Simulation summary

Q: What does DFT (r2SCAN) give for tetragonal Ga4NPAs2 in P-4m2, tetragonal?
A: The mean atomic volume is 18.8 Å^3/atom.

Q: What does vdW-DF3-opt2 give for cubic As4GeS8 in F-43m, cubic (under 1.5 GPa pressure)?
A: The mean atomic volume is 21.8 Å^3/atom.

Task: estimate the hybrid DFT (HSE06) result for Li3BiO4 in I-43m (on the lattice of Li3NbO4).
Answer: average distance from each atom to its closest neighbor 1.927 angstrom and average nearest-neighbor distance at the 3-coordinate Bi site 1.972 angstrom

Q: What does hybrid DFT (HSE06) give for orthorhombic Pt6MnCd5 in Immm, orthorhombic?
A: The mean atomic volume is 16.8 Å^3/atom.